Calculated properties

When alpha-PbO2-type GeO₂ (+1.8% shear, axes [001] and [010]) is calculated with PET-OMAD-S (machine-learned potential), the lowest optical phonon at the zone centre (negative if imaginary) is 185.5 cm⁻¹.